DFT results

## Ni5Sc9Ge8 [Immm]
r²SCAN results
V/N: 16.9 Å³/atom

## CrPtSbO6 [P42nm]
Boltzmann equation in r2SCAN+U results
off-diagonal share of the phonon thermal conductivity at room temperature in an r2SCAN+U BTE calculation: 0.73 %
mean relative phonon linewidth at room temperature (BTE, r2SCAN+U): 0.52 %

## Sr9Sn3O2 [P-3m1], (10-10) surface
r²SCAN results
surface energy γ: 0.63 J/m^2

## CdMg2TeSe2 [Cmc21], (010) facet
r2SCAN+rVV10 results
surface energy γ: 0.50 J/m^2

## LuWN2 [Pnma], (011) surface
r2SCAN+rVV10 results
surface energy γ: 2.55 J/m^2

## MgLiAs [F-43m]
evGW0 results
calculated band gap: 2.61 eV

## InBa2SbSe5 [Cmc21]
HSE results
calculated Eg^dir: 2.06 eV
ρ: 5.49 g/cm3
formation energy with respect to competing phases: 3 meV/atom
measured: InBa2SbSe5 (orthorhombic): density 5.65 g/cm³ (153 K, calculated from X-ray cell)

## ZnIn2GeN4 [Pmn21], temperature: 900, bands: hse06, carriers: electrons, doping: 19
perturbation theory (r2SCAN) results
high-frequency dielectric constant ε∞ used in the AMSET calculation: 6.7

## SnCoSi [F-43m]
r²SCAN results
calculated band gap: 0.00 eV

## Li4NiP2O8 [P21/c]
r2SCAN+U results
formation energy from the elements: -2.44 eV per atom

## Sn2S3 [P-3m1], (0001) facet
r2SCAN+rVV10 results
E_vac − EF: 5.21 eV
measured: Sn2S3 (Pnma): work function 3.97 eV (single crystal, 300 K, XPS secondary electron cutoff)

## Al5Sr5Si [P-6m2], (10-10) facet
r²SCAN results
surface energy γ: 0.68 J/m^2

## NbZrO4F [Cc]
r²SCAN results
bulk modulus: 89 GPa

## Nb2S [P4/nmm], spin-orbit: if heavy
r2SCAN with the coupling to phonons results
Sommerfeld coefficient γ (r2SCAN, SOC-corrected where applicable): 8.12 mJ/(mol K²)

## B6As [R-3m]
an independent-particle absorption spectrum (r2SCAN+rVV10, shifted to HSE06's gap) results
calculated optical absorption edge minus bandgap: 1.00 eV
optical birefringence at 589 nm: 0.097
589 nm refractive index: 2.78

## Pt4Ba3As4 [Immm]
r²SCAN results
R(58.4 nm) from TDDFT: 11.4 %
R(30.4 nm) from TDDFT: 0.79 %
inverse absorption coefficient α⁻¹ at 58.4 nm from time-dependent density functional theory: 7.6 nm
inverse absorption coefficient α⁻¹ at 30.4 nm from time-dependent density functional theory: 23.2 nm

## ordered Mg0.25Hg0.25Cd0.5S [I-42m]
strained cells' stresses (r2SCAN+rVV10) results
P-wave modulus M as provided to AMSET: 84 GPa

## MnNiLiO4 [Imma]
r2SCAN+U results
modulus of elasticity in shear: 69 GPa
Young's modulus E: 177 GPa

## MnZn3S4 [P3m1]
r2SCAN+rVV10 results
maximum longitudinal piezoelectric strain coefficient: 2.7 pC/N
e33,max: 0.21 C/m²
max. clamped-film piezoelectric constant e31,f: 0.24 C/m²
hydrostatic piezoelectric strain constant: 0.6 pC/N
minimum principal piezoelectric strain coefficient for a field along the polar axis: -1.7 pC/N
largest shear piezoelectric strain constant: 5.9 pC/N

## Al4SbAs3 [P-43m], bands: hse06, direction: fastest, kelvin: 300, field: 100, length: 50, deformation: 0.5
ensemble Monte Carlo (on r2SCAN's valleys corrected by HSE06, with an input set by hand) results
remark: with an input chosen by hand
MC-simulated electron mobility μn along the applied field: 1700 cm² V⁻¹ s⁻¹

## SnPt7 [Fm-3m]
r²SCAN results
V/N: 15.8 Å³/atom

## VNb8 [I4/mmm]
r²SCAN results
modulus of elasticity in shear: 25 GPa
Young's modulus E: 70 GPa

## NbMo6 [R-3m]
r2SCAN, from the Fermi surface results
average unscreened plasma frequency: 7.31 eV

## ZnTe
r2SCAN+rVV10 results
modulus of elasticity in shear: 25 GPa
Young's modulus E: 65 GPa
measured: shear modulus 23.5 GPa, Young's modulus 61.3 GPa (bulk sample, nanoindentation)